Computed values

Q: What does r²SCAN on r²SCAN+rVV10 geometries give for a surface O atom (bonded to Si, and to Si of the adsorbate; 0.6 Å below the adsorbate-free surface's top heavy atom; one of 3 alike) beside the adsorbed product of the step O-H* + (O)2SiHCl* → (O)3SiH* + HCl (earlier: SiHCl3 binds at O-H and loses Cl as HCl, then the grafted group loses Cl as HCl to another O-H) on non-crystalline SiO₂ carrying 4.1 OH per nm² of surface (surface concentration Γ = 0.69 nm⁻²) (remark: one small patch, and a learned potential made the glass; the surface is metastable, as it has a lower form; the product may have lower forms)?
A: The ground-state Bader charge of O is -1.61 e, the final-state Bader charge of O, including the core-hole charge is -0.90 e and the range (max − min) of O 1s shifts over like atoms in the initial-state approximation is 0.09 eV.

Q: What does r²SCAN on r²SCAN+rVV10 geometries give for a surface O atom (bonded to 4 Hf; 2.5 Å below the surface's top heavy atom; one of 8 alike) of fluorinated monoclinic HfO2(001), with 7.6 bridging F per nm² (remark: one of several forms of this termination; the surface is metastable, as it has a lower form)?
A: The ground-state Bader charge of O is -1.34 e, the final-state Bader charge of O, including the core-hole charge is -0.82 e and the range (max − min) of O 1s shifts over like atoms in the initial-state approximation is 0.16 eV.

Q: What does r²SCAN on r²SCAN+rVV10 geometries give for a surface O atom (bonded to Ir, and to Si of the adsorbate; 0.8 Å above the adsorbate-free surface's top heavy atom) beside intact adsorbed SiF2 on Ir(111) with one fcc-bound O atom per four top-layer Ir atoms (2×2 periodicity) (surface concentration Γ = 0.98 nm⁻²) (remark: a bond of the surface opens)?
A: The ground-state Bader charge of O is -1.24 e and the final-state Bader charge of O, including the core-hole charge is -0.82 e.

Q: What does r²SCAN on r²SCAN+rVV10 geometries give for a surface O atom (bonded to H and 2 Zr; 0.1 Å above the adsorbate-free surface's top heavy atom) beside reacted acetic acid (split into C2H3O2 (on Zr) and H (on O)) on clean (1̄11)-oriented monoclinic ZrO₂ surface (surface concentration Γ = 0.75 nm⁻²) (remark: other products may be lower)?
A: The ground-state Bader charge of O is -1.29 e and the final-state Bader charge of O, including the core-hole charge is -0.87 e.